Calculated properties

r2SCAN on HSE06 geometries gives the Hf–O complex (Hf_La–Oᵢ) in A-La₂O₃ (charge 0, spin 1/2, about Cs symmetry, nucleus: La with 7 O at 2.33 to 2.92 Å, 5.27 Å from the atom with the most spin) (remark: this charge is never the stable one; the isotropic part lacks core polarization) a ¹³⁹La isotropic hyperfine coupling constant of -6.17 MHz and an anisotropic ¹³⁹La hyperfine coupling constant b (A∥ = a + 2b) of 0.55 MHz.